The initial uptake of tris(dimethylamino)silane after the inhibitor aniline (100 Pa; a layer with a one-molecule gap in each cell wherever it stays) on bare W(110) versus amorphous Si3N4 with 4.3 NH2 and 4.3 NH per nm² (precursor at 10 Pa) was studied in transition-state theory on r2SCAN+rVV10 (no better than guessing on published processes) (remark: this method missed its lab check on sticking probabilities; first steps on ideal surfaces, not a film's selectivity; one patch of a glass that a learned potential made; the reference surface relaxed to a lower form; the slab has a lower form; this approach missed its lab check on selectivity; uptake on W(110) is rough), where its lg of the substrate-to-substrate uptake rate ratio, W(110) divided by Si3N4, T = 150 °C equals 12.7, its lg of the substrate-to-substrate uptake rate ratio, W(110) divided by Si3N4, T = 250 °C equals 11.6 and its lg of the substrate-to-substrate uptake rate ratio, W(110) divided by Si3N4, T = 350 °C equals 10.8.